Simulation summary

* MgTi2O5(001) grown on MgTiO3(10-14), fit 3: r²SCAN+rVV10 with HSE06 band edges valence band offset of MgTi2O5 with respect to MgTiO3 0.677 eV, conduction band offset of MgTi2O5 with respect to MgTiO3 -0.139 eV
* InGaAs2(100) [zincblende (110)] grown on SrBi2O4(100), fit 2: r²SCAN+rVV10 with HSE06 band edges valence band offset of InGaAs2 with respect to SrBi2O4 2.05 eV, conduction band offset of InGaAs2 with respect to SrBi2O4 -0.921 eV
* PbF2(111) grown on As2Te3(001): r²SCAN+rVV10 with HSE06 band edges valence band offset of PbF2 with respect to As2Te3 -2.57 eV, conduction band offset of PbF2 with respect to As2Te3 2.20 eV
* HfS2(0001) grown on rhombohedral InSe(0001): r²SCAN+rVV10 with HSE06 band edges valence band offset of HfS2 with respect to InSe -0.870 eV, conduction band offset of HfS2 with respect to InSe -0.148 eV
* BaTiSi3O9(0001) grown on Ge(111): r²SCAN+rVV10 with HSE06 band edges valence band offset of BaTiSi3O9 with respect to Ge -3.47 eV, conduction band offset of BaTiSi3O9 with respect to Ge 0.927 eV
* 4H SiC(11-20) grown on BiOF(001): r²SCAN+rVV10 with HSE06 band edges valence band offset of SiC with respect to BiOF 2.47 eV, conduction band offset of SiC with respect to BiOF 1.41 eV
* Fd-3m ZnCr2O4(111) on R-3m Al4C3(0001): r²SCAN+rVV10 with HSE06 band edges valence band offset of ZnCr2O4 with respect to Al4C3 -1.74 eV, conduction band offset of ZnCr2O4 with respect to Al4C3 0.369 eV
* LiCoO2(0001) grown on trigonal SiO2(10-10): r²SCAN+rVV10 with HSE06 band edges valence band offset of LiCoO2 with respect to SiO2 1.71 eV, conduction band offset of LiCoO2 with respect to SiO2 -1.90 eV
* GeSb2Te4(0001) grown on ilmenite-type CaSnO3(0001): r²SCAN+rVV10 with HSE06 band edges valence band offset of GeSb2Te4 with respect to CaSnO3 1.95 eV, conduction band offset of GeSb2Te4 with respect to CaSnO3 -2.63 eV
* C2/c ZnSiO3(110) on Fm-3m Ar(111): r²SCAN+rVV10 with HSE06 band edges valence band offset of ZnSiO3 with respect to Ar 1.91 eV, conduction band offset of ZnSiO3 with respect to Ar -2.95 eV
* AlInP2(100) [zincblende (110)] grown on SiC2N4(110): r²SCAN+rVV10 with HSE06 band edges valence band offset of AlInP2 with respect to SiC2N4 2.08 eV, conduction band offset of AlInP2 with respect to SiC2N4 -1.29 eV
* SrS2(112) grown on tetragonal GeO2(100): r²SCAN+rVV10 with HSE06 band edges valence band offset of SrS2 with respect to GeO2 3.52 eV, conduction band offset of SrS2 with respect to GeO2 2.14 eV
* BeS(111)A grown on hexagonal MoTe2(0001), fit 2: r²SCAN+rVV10 with HSE06 band edges valence band offset of BeS with respect to MoTe2 -0.716 eV, conduction band offset of BeS with respect to MoTe2 2.15 eV
* P42/mnm TiO2(100) on I-42d AgInTe2(001): r²SCAN+rVV10 with HSE06 band edges valence band offset of TiO2 with respect to AgInTe2 -2.61 eV, conduction band offset of TiO2 with respect to AgInTe2 -0.0353 eV
* rhombohedral BaTiO3(11-20) grown on SnO2(100), fit 2: r²SCAN+rVV10 with HSE06 band edges valence band offset of BaTiO3 with respect to SnO2 0.506 eV, conduction band offset of BaTiO3 with respect to SnO2 1.32 eV
* MgIn2S4(100) grown on RbNdSe2(0001): r²SCAN+rVV10 with HSE06 band edges (remark: 4f levels left out) valence band offset of MgIn2S4 with respect to RbNdSe2 -1.97 eV, conduction band offset of MgIn2S4 with respect to RbNdSe2 -1.76 eV
* Fm-3m CdF2(111) on I4/mmm Na3PaF8(112): r²SCAN+rVV10 with HSE06 band edges valence band offset of CdF2 with respect to Na3PaF8 0.592 eV, conduction band offset of CdF2 with respect to Na3PaF8 -0.491 eV
* SrBiO3(011) grown on InGa3N4(010) [wurtzite (11-20)]: r²SCAN+rVV10 with HSE06 band edges valence band offset of SrBiO3 with respect to InGa3N4 0.0649 eV, conduction band offset of SrBiO3 with respect to InGa3N4 -1.03 eV
* Ta2O5(100) grown on AgAlS2(103): r²SCAN+rVV10 with HSE06 band edges valence band offset of Ta2O5 with respect to AgAlS2 -2.54 eV, conduction band offset of Ta2O5 with respect to AgAlS2 -1.05 eV
* C2/m Sb2AsS2(20-1) on P-3m1 BaMg2As2(0001): r²SCAN+rVV10 with HSE06 band edges valence band offset of Sb2AsS2 with respect to BaMg2As2 0.149 eV, conduction band offset of Sb2AsS2 with respect to BaMg2As2 -0.818 eV
* Lu2Si2O7(110) grown on tetragonal GeO2(100): r²SCAN+rVV10 with HSE06 band edges valence band offset of Lu2Si2O7 with respect to GeO2 0.865 eV, conduction band offset of Lu2Si2O7 with respect to GeO2 3.84 eV
* Sr2B2O5(101) grown on Ag2ZnSiO4(010): r²SCAN+rVV10 with HSE06 band edges valence band offset of Sr2B2O5 with respect to Ag2ZnSiO4 -0.209 eV, conduction band offset of Sr2B2O5 with respect to Ag2ZnSiO4 3.78 eV
* GaP(110) grown on KLaO2(10-14): r²SCAN+rVV10 with HSE06 band edges valence band offset of GaP with respect to KLaO2 0.973 eV, conduction band offset of GaP with respect to KLaO2 -1.94 eV
* tetragonal BaTiO3(100) grown on cubic GeTe(110): r²SCAN+rVV10 with HSE06 band edges valence band offset of BaTiO3 with respect to GeTe -3.37 eV, conduction band offset of BaTiO3 with respect to GeTe -0.367 eV